Simulation summary

Within r²SCAN, the Va$_{W}$-C$_{S}$ associate in 2H-tungsten disulfide (P6$_3$/mmc) (2H polytype, at the measured lattice, charge 0, C1 symmetry, local vibrational mode: the highest of 6) is found to have a share of the mode's kinetic energy (on the defect's C) of 0.86, a share of the mode's kinetic energy (on an S 1.80 Å from the defect's C) of 0.09, a share of the mode's kinetic energy (on an S 1.81 Å from the defect's C) of 0.05 and an angle of the motion from the c axis (for the defect's C) of 43 degrees.
Ir$_{Ga}$ in CuAu-ordered AlGaAs$_2$ (P-4m2) (ordered alloy) was studied in HSE06, where its emission width at 300 K (hole capture at charge -1) equals 0.22 eV.
Within HSE06, missing O atom with S added, near the boundary of amorphous SiO$_2$ on amorphous InGaZnO$_4$ (in the amorphous SiO$_2$, 5.6 Å away from interface 1) (remark: one site in one model; this method missed its lab check) is found to have a transition level above valence band of amorphous InGaZnO4 (+1/0) of 2.53 eV.
an O vacancy filled by one H in amorphous In-Hf-Zn oxide, In:Hf:Zn atomic ratio 3:1:2 (n = 12 electron-trap sites, E$_F$ = E$_{CBM}$) was studied in HISS (remark: a learned potential made the glass; not checked against measurements), where its share of sites whose stable charge is +1 equals 58 % and its share of sites whose stable charge is -1 equals 42 %.